- Ru (P63/mmc), Cl-F pair (Cl off-centre on a vacant Ru site and F off-centre on a vacant Ru site), 96-site supercell: r²SCAN (remark: not checked against measurements; may include binding to the vacancies beside the guests; the two sharing one site, which wasn't tried, may be lower; only an order of magnitude, with no vibrational entropy) log10 of the equilibrium association constant K = [XY]/([X][Y]) in dilute solution at 100 °C (pair and free-solute concentrations per host atom) 20.4, log10 of the equilibrium association constant K = [XY]/([X][Y]) in dilute solution at 400 °C (pair and free-solute concentrations per host atom) 11.6